Computed values

Q: What does r2SCAN+rVV10 give for a neutral Al vacancy in orthorhombic Ga2AlN3 (Cmc21, #36)?
A: The total magnetic moment difference (cell with one vacancy minus perfect cell) is 3 μB.

Q: What does r2SCAN+rVV10 give for a neutral Au vacancy in rhombohedral K3Au3Sb2 (R-3m, #166)?
A: The total magnetic moment difference (cell with one vacancy minus perfect cell) is 1 μB.